1. LaAl<sub>3</sub>O<sub>6</sub> (C2/c): r2SCAN+D3(BJ)-ATM average volume per atom 12.9 A^3/atom